C3NH5Br (No. 2) / rVV10 (remark: doubtful) / directionally averaged hole effective mass (harmonic mean): 3.729 m_0
At2Pb (No. 186), two-dimensional structure, thickness 1 layer / PBEsol / directionally averaged hole effective mass (harmonic mean): 0.992 m_0
HgMgSeTe3Zn2 (No. 6) / LDA / directionally averaged hole effective mass (harmonic mean): 0.425 m_0
Cd2PoS (No. 122) / HISS+SOC / directionally averaged hole effective mass (harmonic mean): 0.131 m_0
AgAs2Au2K3 (No. 12) / PBEsol+D3 / directionally averaged hole effective mass (harmonic mean): 0.269 m_0 / formation energy referenced to the R-3m phases of K3Au3As2 and K3Ag3As2: -6.319 meV atom⁻¹
Ca2KRbSb2 (No. 99) / vdW-DF2 / directionally averaged hole effective mass (harmonic mean): 2.655 m_0
TlAsS2 (P-1), sheet, 1 layer / r²SCAN+rVV10 (remark: doubtful) / directionally averaged hole effective mass (harmonic mean): 3.515 m_0
AlInPSb (No. 9) / SCAN / directionally averaged hole effective mass (harmonic mean): 0.176 m_0
Mg2Pb4SSn2Te7 (No. 1) / PBEsol / directionally averaged hole effective mass (harmonic mean): 0.124 m_0 / formation energy referenced to the C2/m phases of Pb2SnMgTe4 and Pb2SnMgS4: 12.09 meV atom⁻¹
Ag3C6K2Rb (No. 12) / r2SCAN / directionally averaged hole effective mass (harmonic mean): 1.011 m_0 / shear modulus (VRH average): 14.76 GPa / Young's modulus (Voigt–Reuss–Hill average): 38.23 GPa / formation energy referenced to the P4/mmm phases of KAgC2 and RbAgC2: 3.195 meV atom⁻¹ / VRH Poisson's ratio: 0.295 / longitudinal wave speed c_L in a polycrystal: 4.045 km s⁻¹
AgCNO (No. 11), two-dimensional structure, thickness 1 layer / GAM / directionally averaged hole effective mass (harmonic mean): 1.204 m_0
YPSe4 (P-1), sheet, 2 layers / HISS (remark: doubtful) / directionally averaged hole effective mass (harmonic mean): 1.389 m_0
ordered Rb0.8K0.2F (No. 139) / HISS+SOC (remark: doubtful) / directionally averaged hole effective mass (harmonic mean): 2.758 m_0
GeSSe3Sn (No. 11) / r²SCAN+D3(BJ) / directionally averaged hole effective mass (harmonic mean): 0.495 m_0
Cd8O16TiZr3 (No. 3) / r2SCAN / directionally averaged hole effective mass (harmonic mean): 1.677 m_0 / median energy of optical excitations: 7.354 eV / formation energy referenced to the P4322 phases of Cd2TiO4 and Cd2ZrO4: 3.655 meV atom⁻¹
Al4AsIn2N5 (No. 1) / r2SCAN (remark: doubtful) / directionally averaged hole effective mass (harmonic mean): 0.763 m_0